Calculated properties

| Formula | System | Theory | Remark | Result |
|---|---|---|---|---|
| Pd(001) on Ta3N5(011) (pseudobrookite structure) | - | r2SCAN+rVV10 | this method failed its lab check | ideal work of separation 2.12 J m⁻²; interfacial work of adhesion (bounded above by 2γ of the metal) 2.12 J m⁻²; contact angle 89 ° |
| NiAl(001)/GaAs(001) interface with Be substituted for Ga | impurity sheet density 1.56×10¹⁴ cm⁻² | r²SCAN | the reference site may not be converged; a lone dopant may differ; an idealized interface; this method failed its lab check on Si and Ge | energy of segregation to the interface from within GaAs -0.45 eV |
| junction between Sr$_{0.5}$Pb$_{0.5}$ZrO$_3$ and PbSnO$_3$ on a (001) PbSnO$_3$ substrate | - | a dielectric-dependent hybrid with spin–orbit coupling | - | valence band lineup (Sr$_{0.5}$Pb$_{0.5}$ZrO$_3$ measured from PbSnO$_3$) 0.301 eV; computed band gap E$_g$ of Sr$_{0.5}$Pb$_{0.5}$ZrO$_3$ 4.213 eV; computed band gap E$_g$ of PbSnO$_3$ 3.003 eV |
| largely disordered Lu3Ag on amorphous ZrO2 with 7 O/nm² between them | - | r²SCAN | a learned potential made the glass; this method failed its lab check | metal gate effective work function 3.388 eV |